DFT results

## SrMg<sub>5</sub>In<sub>2</sub> in Immm, #71
HSE06 results
remark: doubtful: it includes the strain energy of another functional's geometry
ΔH<sub>f</sub>: -0.2 eV/atom

## YSeO3F in P21/m, (010) surface, 3.5 Å film
HSE06 results
computed energy band gap: 5.0 eV

## Zr5P2Se4 in C2/m
vdW-DF3-opt1 results
density of states within about 0.4 eV of the Fermi energy: 0.376 states/eV per atom

## Rb2CoF6 in Fm-3m
HSE06 results
remark: doubtful: the run may have ended in a false, metastable or unconverged electronic or spin state
maximum atom-resolved spin moment: 1.003 Bohr magnetons

## BaAlSiF in P4/nmm, #129, neutral fluorine monovacancy (VF), 32-atom cell, from the pure elements
vdW-DF2 results
E<sub>form</sub>: 6.0 eV

## Zr4NiGa in I422
PBEsol results
volume per atom: 19 Å³ per atom

## HgSn3SbAs in P21/m
MACE-MPA-0 (machine-learned potential) results
remark: without LO-TO splitting
highest optical phonon frequency at Γ: 123 cm^-1

## Ba<sub>2</sub>SrIn in I-4, #82
PET-OMat-S (machine-learned potential) results
compression modulus: 14 GPa

## Pt<sub>4</sub>S<sub>4</sub>Se<sub>3</sub>Te in Pm, #6, antimony substituting for sulfur (SbS) (site 3 of 4), 1 in 8
LDA results
density of states within about 0.4 eV of the Fermi energy: 0.263 states/eV per atom

## Mg3VO4 in P2/c, neutral Li interstitial, 32-atom cell, from the pure elements
r²SCAN results
E<sub>form</sub>: 5.8 eV

## CaCuAl in Pnma, #62
PBEsol results
compression modulus: 63 GPa

## ScHf<sub>2</sub>Rh<sub>4</sub>Zn(10-10) slab in R-3m, #166, 3.9 Å film
PBEsol results
work function φ: 3.8 eV

## Cd2SnO4 in Pbam
HSE06 results
computed largest spacing between adjacent energy levels near the Fermi level: 2.054 eV
computed energy separation between the highest filled and lowest empty states: 2.054 eV

## Rh2Pt in P-3m1, neutral Pt vacancy, 27-atom cell, Pt-rich
PET-MAD-S 1.6 (machine-learned potential) results
E<sub>form</sub>: 1.6 eV

## Ge2Si13C in Cm, neutral Si vacancy (site 10 of 13), 32-atom cell
mTASK results
remark: doubtful: a label or description may not fit the structure that was computed
density of states within about 0.4 eV of the Fermi energy: 0.138 states/eV per atom

## AgCoCl<sub>3</sub> in Cmc2<sub>1</sub>, #36, 2D sheet, 2 layers
HISS results
remark: not the ground state
net spin moment: 0.6 μB per atom